DFT results

r²SCAN gives Gd1 Pt1 Rh1 (Imma) a zz component of the Gd electric-field-gradient tensor in its principal axis system of -0.18 ×10²¹ V/m², a (V_xx − V_yy)/V_zz at the Gd site of 0.98, a magnitude of the Gd quadrupole coupling constant of 5.62 MHz and a Gd NQR frequency ν_NQR (highest line) of 3.22 MHz. r²SCAN predicts that NiRu2Pt8 (C2/m) has a zz component of the Ru electric-field-gradient tensor in its principal axis system of -0.39 ×10²¹ V/m². r2SCAN+rVV10 shifted to the HSE06 gap gives KAuI3 (P21/c) an optical absorption coefficient for vertical transitions at a wavelength of 589 nm of 24 per μm. r²SCAN predicts that O5 S1 Sn1 (C2/c) (at 300 K) has a median mean free path of heat-carrying phonons of 14 nm and a median lifetime of the phonons responsible for heat conduction of 4.8 ps.